DFT-r2SCAN run on Co3PtGa4 in P4/mmm finished: largest atomic moment = 1.22 μB, magnetisation = 0.04 T, size of the spin polarisation at Fermi level = 11 %, lead of parallel spins over the best other order = -10 meV per magnetic atom
r2SCAN+U run on BaPrCuFeO5 in P4mm (remark: 4f moments left out) finished: largest atomic moment = 3.69 μB, magnetisation = 0.00 T, lead of parallel spins over the best other order = -118 meV per magnetic atom
DFT-r2SCAN run on Mn₃Si in Fm3̄m, No. 225 finished: largest atomic moment = 3.08 μB, magnetisation = 0.26 T, size of the spin polarisation at Fermi level = 100 %, lead of parallel spins over the best other order = -124 meV per magnetic atom; vs measured: ordered moment = 1.72 μB (D0_3, for Mn, 4.2 K, C site)
r2SCAN+U run on Li₂VO₃ in C2/m, No. 12 finished: largest atomic moment = 0.78 μB, magnetisation = 0.00 T, lead of parallel spins over the best other order = -9 meV per magnetic atom